DFT results

[DFT (r2SCAN)] orthorhombic Ba2Au4AlGaGe2 (C222, No. 21): formation enthalpy = -0.56 eV atom⁻¹
[hybrid DFT (HSE06)] Heusler TiFe2Sn (Fm-3m): formation enthalpy = 0.15 eV atom⁻¹
[PBEsol+D3] monoclinic CsZnAs (C2/m, No. 12): formation enthalpy = -0.44 eV atom⁻¹
[MS1] cubic magnesium hexafluorostannate (Fm-3m, No. 225): formation enthalpy = -2.91 eV atom⁻¹
[DFT (PBEsol)] rhombohedral MnZrO3 (R-3, No. 148): formation enthalpy = -2.55 eV atom⁻¹
[DFT-LDA] monoclinic Y2ScN2 (Cm, No. 8) (remark: doubtful: it includes the strain energy of another functional's geometry): formation enthalpy = -1.69 eV atom⁻¹
[r2SCAN+D3(BJ)] monoclinic Na2YInO4 (P2/m, No. 10): formation enthalpy = -2.49 eV atom⁻¹
[hybrid DFT (HSE06)] tetragonal InHf2Ti (P4/mmm, No. 123): formation enthalpy = -0.13 eV atom⁻¹